First-principles data

Within transition-state theory on r2SCAN+rVV10, the reaction Ru(chd)(CO)3 → Ru(chd)(CO)2* + CO* (Ru(chd)(CO)3 = tricarbonyl(1,3-cyclohexadiene)ruthenium) at a full inhibitor layer of acetylacetone (enol) (bound by Hacac → C5H7O2* + ½ H2; 2.5 per nm²) on bare Ru(0001) slab (1.57 nm² cell, gas at 10 Pa) (remark: not checked against measurements; from a constrained structure, not a true saddle; the inhibitors move aside, over an unknown barrier; the top may be a constrained point on the way into the layer; with estimated vibrations) is found to have an activation energy of the reaction from the adsorbed state, from the local Arrhenius slope at 250 °C of 1.45 eV, a log10 of the prefactor of the reaction from the adsorbed state in s⁻¹ at 250 °C of 12.1, a log10 of the first-order rate constant for reaction of the adsorbed species, in s⁻¹, at 250 °C of -1.9, a lg(k_rev/s⁻¹), T = 250 °C of -9.9 and a log10 of the reaction probability at 250 °C of -13.4.

Within transition-state theory on r2SCAN+rVV10, the reaction O-H* + SiH3(NiPr2) → O-SiH3* + HNiPr2 (SiH3(NiPr2) = (diisopropylamino)silane) on amorphous SiO₂ surface bearing 4.1 OH groups per nm² (1.45 nm² cell, gas at 10 Pa) (remark: this method missed its lab check on sticking probabilities; one patch of a glass that a learned potential made; the reference surface relaxed to a lower form; the slab has a lower form) is found to have an activation energy of the reaction from the adsorbed state, from the local Arrhenius slope at 250 °C of 0.31 eV, a log10 of the prefactor of the reaction from the adsorbed state in s⁻¹ at 250 °C of 12.5, a log10 of the first-order rate constant for reaction of the adsorbed species, in s⁻¹, at 250 °C of 9.5, a lg(k_rev/s⁻¹), T = 250 °C of 8.6 and a log10 of the reaction probability at 250 °C of -0.4.

Within transition-state theory on optB88-vdW//r2SCAN+rVV10, the reaction N-H* + Ru(EtCp)2 → N-Ru(EtCp)* + EtCpH (Ru(EtCp)2 = bis(ethylcyclopentadienyl)ruthenium) on amorphous Si₃N₄ with surface densities of 4.3 NH₂ and 4.3 NH per nm² (1.16 nm² cell, gas at 10 Pa) (remark: r2SCAN+rVV10 missed its lab check on sticking probabilities; a higher saddle may lie on the way; a lower path may exist; crowded by its periodic images; its edge-sharing tetrahedra may be unusually reactive; one patch of a glass that a learned potential made; the slab has a lower form) is found to have an activation energy of the reaction from the adsorbed state, from the local Arrhenius slope at 250 °C of 2.24 eV and a log10 of the first-order rate constant for reaction of the adsorbed species, in s⁻¹, at 250 °C of -9.3.

The reaction O-H* + Ru(EtCp)2 → O-Ru(EtCp)* + EtCpH (Ru(EtCp)2 = bis(ethylcyclopentadienyl)ruthenium) at a full inhibitor layer of (dimethylamino)trimethylsilane (bound by SiMe3(NMe2) + H* → SiC3H9* + C2H7N; 2.7 per nm²) on amorphous Al2O3 with 7.2 OH per nm² (1.11 nm² cell, gas at 10 Pa) was studied in transition-state theory on ωB97M-V//r2SCAN+rVV10 (remark: not checked against measurements; a higher saddle may lie on the way; from a constrained structure, not a true saddle; one patch of a glass that a learned potential made; the slab has a lower form; with estimated vibrations), where its activation energy of the reaction from the adsorbed state, from the local Arrhenius slope at 250 °C equals 3.53 eV, its log10 of the first-order rate constant for reaction of the adsorbed species, in s⁻¹, at 250 °C equals -22.2 and its log10 of the reaction probability at 250 °C equals -33.0.

Within transition-state theory on HSE06-D3(BJ)//r2SCAN+rVV10, the reaction O-[C3H9Si]* + HfCl4 → O-HfCl3* + [C3H9Si]Cl at a full inhibitor layer of (dimethylamino)trimethylsilane (bound by SiMe3(NMe2) + H* → SiC3H9* + C2H7N; 3.0 per nm²) on hydroxylated (1̄11) surface of monoclinic ZrO₂, with 4.5 bridging OH groups per nm² (1.33 nm² cell, gas at 10 Pa) (remark: not checked against measurements; from a constrained structure, not a true saddle; the top may be a constrained point on the way into the layer; with estimated vibrations) is found to have an activation energy of the reaction from the adsorbed state, from the local Arrhenius slope at 250 °C of 0.83 eV, a log10 of the first-order rate constant for reaction of the adsorbed species, in s⁻¹, at 250 °C of 4.7, a lg(k_rev/s⁻¹), T = 250 °C of 0.1 and a log10 of the reaction probability at 250 °C of -8.4.

Within transition-state theory on r2SCAN+rVV10, the reaction ZrCp(NMe2)3 → C11H22N3Zr* + H* (by C-H scission; ZrCp(NMe2)3 = (cyclopentadienyl)tris(dimethylamido)zirconium) at a full inhibitor layer of aniline (bound by aniline → C6H6N* + ½ H2; 2.0 per nm²) on bare W(110) slab (1.48 nm² cell, gas at 10 Pa) (remark: not checked against measurements; its electronic state is in doubt; with estimated vibrations) is found to have an activation energy of the reaction from the adsorbed state, from the local Arrhenius slope at 250 °C of 0.37 eV, a log10 of the prefactor of the reaction from the adsorbed state in s⁻¹ at 250 °C of 8.0 and a log10 of the first-order rate constant for reaction of the adsorbed species, in s⁻¹, at 250 °C of 4.4.

Within transition-state theory on ωB97M-V//r2SCAN+rVV10, the reaction Si-H* + Ru(dmbd)(CO)3 → Si-Ru(CO)3(dmbd·H)* (Ru(dmbd)(CO)3 = tricarbonyl(2,3-dimethylbutadiene)ruthenium) on Si(100)-(2×1):H with one H per dimer atom (1.18 nm² cell, gas at 10 Pa) (remark: r2SCAN+rVV10 missed its lab check on sticking probabilities; the saddle may be that of another motion) is found to have an activation energy of the reaction from the adsorbed state, from the local Arrhenius slope at 250 °C of 1.56 eV, a log10 of the first-order rate constant for reaction of the adsorbed species, in s⁻¹, at 250 °C of -2.6, a lg(k_rev/s⁻¹), T = 250 °C of 0.0 and a log10 of the gross forward rate per site in s⁻¹ at 250 °C, not corrected for the reverse reaction of -10.8.

Within transition-state theory on rev-vdW-DF2//r2SCAN+rVV10, the reaction O-H* + HfCp(NMe2)3 → O-Hf(C5H5)(NMe2)2* + HNMe2 (HfCp(NMe2)3 = (cyclopentadienyl)tris(dimethylamido)hafnium) at a full inhibitor layer of butylphosphonic acid (bound by BuPO3H2 + OH* → PC4H10O3* + H2O; 3.3 per nm²), less one molecule per cell, on amorphous HfO2 with 6.7 OH per nm² (1.19 nm² cell, gas at 10 Pa) (remark: not checked against measurements; from a constrained structure, not a true saddle; one patch of a glass that a learned potential made; with estimated vibrations) is found to have an activation energy of the reaction from the adsorbed state, from the local Arrhenius slope at 250 °C of 0.27 eV, a log10 of the first-order rate constant for reaction of the adsorbed species, in s⁻¹, at 250 °C of 5.5, a lg(k_rev/s⁻¹), T = 250 °C of 12.3 and a log10 of the reaction probability at 250 °C of -4.5.

Within transition-state theory on r2SCAN+rVV10, the reaction Ru(EtCp)(dmpd) → Ru(EtCp)* + dmpd* (Ru(EtCp)(dmpd) = (2,4-dimethylpentadienyl)(ethylcyclopentadienyl)ruthenium) on clean (100)-oriented TiN surface (1.16 nm² cell, gas at 10 Pa) (remark: this method missed its lab check on sticking probabilities; a higher saddle may lie on the way; crowded by its periodic images) is found to have an activation energy of the reaction from the adsorbed state, from the local Arrhenius slope at 250 °C of 1.23 eV, a log10 of the prefactor of the reaction from the adsorbed state in s⁻¹ at 250 °C of 12.5, a log10 of the first-order rate constant for reaction of the adsorbed species, in s⁻¹, at 250 °C of 0.7, a lg(k_rev/s⁻¹), T = 250 °C of 0.1 and a log10 of the gross forward rate per site in s⁻¹ at 250 °C, not corrected for the reverse reaction of -2.6.

Within transition-state theory on rev-vdW-DF2//r2SCAN+rVV10, the reaction RuO4 → RuO3* + O* at a full inhibitor layer of 1,3-dimethylimidazol-2-ylidene (bound by IMe → C5H7N2* + ½ H2; 3.4 per nm²) on bare Cu(111) slab (1.48 nm² cell, gas at 10 Pa) (remark: not checked against measurements; the inhibitors move aside, over an unknown barrier; with estimated vibrations) is found to have an activation energy of the reaction from the adsorbed state, from the local Arrhenius slope at 250 °C of 0.91 eV, a log10 of the first-order rate constant for reaction of the adsorbed species, in s⁻¹, at 250 °C of 4.5, a lg(k_rev/s⁻¹), T = 250 °C of 7.3 and a log10 of the gross forward rate per site in s⁻¹ at 250 °C, not corrected for the reverse reaction of 4.0.

The reaction Mo(NMe2)4 → C8H23MoN4* + H* (by C-H scission; Mo(NMe2)4 = tetrakis(dimethylamido)molybdenum) at a full inhibitor layer of bis(dimethylamino)dimethylsilane (bound by SiMe2(NMe2)2 → SiC6H17N2* + ½ H2; 2.0 per nm²) on bare Mo(110) slab (1.54 nm² cell, gas at 10 Pa) was studied in transition-state theory on r2SCAN+rVV10 (remark: not checked against measurements; the inhibitors move aside, over an unknown barrier; with estimated vibrations), where its activation energy of the reaction from the adsorbed state, from the local Arrhenius slope at 250 °C equals 1.49 eV, its log10 of the prefactor of the reaction from the adsorbed state in s⁻¹ at 250 °C equals 9.4, its log10 of the first-order rate constant for reaction of the adsorbed species, in s⁻¹, at 250 °C equals -4.9 and its log10 of the reaction probability at 250 °C equals -19.4.

Within transition-state theory on optB88-vdW//r2SCAN+rVV10, the reaction O-H* + MoCl5 → O-MoCl4* + HCl at a full inhibitor layer of 3-hexyne (bound by hexyne + H* → C6H11*; 2.7 per nm²) on amorphous MoO₃ with an OH density of 4.1 nm⁻², as a model of native Mo oxide (1.46 nm² cell, gas at 10 Pa) (remark: not checked against measurements; a higher saddle may lie on the way; from a constrained structure, not a true saddle; one patch of a glass that a learned potential made; the products lie above the transition state; with estimated vibrations) is found to have an activation energy of the reaction from the adsorbed state, from the local Arrhenius slope at 400 °C of 0.80 eV, a log10 of the first-order rate constant for reaction of the adsorbed species, in s⁻¹, at 400 °C of 8.2 and a log10 of the reaction probability at 400 °C of -3.7.